DFT results

Within GGA-PBEsol, La3In4Cl in I4/mcm (-4.5% biaxial strain in the (100) plane, other dimensions held) is found to have a density of electronic states g(E) within roughly 0.4 eV on either side of the Fermi level of 0.415 states/eV per atom, a strain energy per atom of 60.25 meV atom⁻¹ and a mean biaxial stress (tension positive) of -8.796 GPa.
orthorhombic CsV3NbO9 in Pmn2_1, No. 31 was studied in PBE+U, where its a-axis length equals 3.905 Å, its b lattice parameter equals 6.408 Å and its c equals 15.26 Å.